Simulation summary

* Cd2SnSiP4 (I-4), (100) surface, d_slab = 5.8 Å: MS1 calculated band gap 1.19 eV
* Ti2NbSi6 (C222), (001) surface, d_slab = 19.7 Å: DFT-PBEsol work function 3.84 eV
* SrNiF4 (Cmc2_1), (010) surface, d_slab = 14.3 Å: DFT-PBEsol (remark: not the ground state) ionization potential 5.50 eV
* ScZrPSe (R3m), (11-20) surface, d_slab = 9.2 Å: DFT-PBEsol work function 3.54 eV
* VMnFeAl (F-43m), substitutional Ge impurity at the Al site (Ge_Al), 1 out of 8: PBEsol+DMFT largest lasting moment of a d shell in the paramagnet 0.574 μB, largest instantaneous moment of a d shell 1.960 μB
* Ag2ZnSiO4 (Pc), substitutional As impurity at the Zn site (As_Zn), 1 out of 4: DFT-r2SCAN lattice constant a 5.650 Å, lattice constant b 5.346 Å, lattice constant c 9.389 Å, mean distance from the doped site to its 4 nearest neighbours 2.087 Å, change in volume per atom 2.110 %
* PtNi3 (C2/m), (010) surface, d_slab = 6.5 Å: DFT-PBEsol work function 4.78 eV
* MgCo5Ga4 (P4/mmm), (110) surface, d_slab = 8.1 Å: DFT-HSE06 density of states within about 0.2 eV of the Fermi level 0.166 states/eV per atom, spin polarisation near the Fermi level 34.64 %